Simulation summary

Calculations on In4AgPt2 (R-3m, no. 166) with r2SCAN yield a single-crystal elastic constant C33 of 146.2 GPa, a single-crystal elastic constant C44 of 27.39 GPa, a Hill-averaged Poisson ratio of 0.380, a longitudinal wave speed cL in a polycrystal of 3.326 km/s, a speed of sound (shear waves, polycrystal) of 1.465 km/s and a Debye temperature ΘD from the average sound velocity of 175.7 K.

Calculations on NbAlSr2O6 (P4/mmm, no. 123) (ε_[001] = +2%, uniaxial) with HSE06 yield a lattice parameter a of 3.902 Å, a lattice parameter c of 7.947 Å, a ρ of 5.368 g/cm³, an average nearest-neighbor distance of 2.083 Å, a shortest bond length from Nb to its first coordination sphere of 1.951 Å and a longest Nb bond length in the first coordination shell of 1.964 Å.

With EAM (force field), we obtain for Fe5Ta4Ti (P4/mmm, no. 123) ((001) plane strained biaxially by -2.4%) a total energy per atom referenced to zero strain of 3.867 meV per atom and a mean biaxial stress (tension positive) of -1.548 GPa.

With PBEsol, we obtain for AlMo4W2Ti (R-3m, no. 166) (R-3m-ordered, unlike-pair fraction 50%) an electronic density of states near the Fermi level (within about 0.4 eV) of 0.878 states/eV per atom and a relative energy taking the R-3m atomic ordering with 100% unlike-species pairs as zero of 31.20 meV per atom.